Simulation summary

Sr2SeI2 [P-3m1] was studied in rVV10, where its min. optical phonon freq. at Γ (imag. as negative) equals 45.91 cm⁻¹. Within DFT (LDA), Cs2PbSe2O8 [R-3m] is found to have a min. optical phonon freq. at Γ (imag. as negative) of -34.39 cm⁻¹. Within MACE-MPA-0 (machine-learned potential), ScTaO4 [I-4m2] is found to have a min. optical phonon freq. at Γ (imag. as negative) of 93.34 cm⁻¹. GePTe3 [R-3] (under biaxial strain of +1.5% in the (0001) plane) was studied in PET-OMAD-S+D3(BJ) (machine-learned potential), where its min. optical phonon freq. at Γ (imag. as negative) equals 62.51 cm⁻¹. Within DFT (r2SCAN), ScRuCo2C [P4/mmm] (-2% biaxial strain in the (001) plane) is found to have a min. optical phonon freq. at Γ (imag. as negative) of 137.4 cm⁻¹. BiSbO4 [Cmc21] was studied in DFT (PBEsol), where its min. optical phonon freq. at Γ (imag. as negative) equals 53.79 cm⁻¹, its mean electronic dielectric constant ε_∞ equals 5.633 and its zero-frequency electronic refractive index (directional average) equals 2.373. IrPdO4 [Cmmm] (under biaxial strain of +2.25% in the (001) plane) was studied in DFT (PBEsol) (remark: doubtful), where its min. optical phonon freq. at Γ (imag. as negative) equals -123.4 cm⁻¹. ordered SnS0.25Se0.5Te0.25 [Cmmm] was studied in PET-OMat-S (machine-learned potential), where its min. optical phonon freq. at Γ (imag. as negative) equals -40.06 cm⁻¹.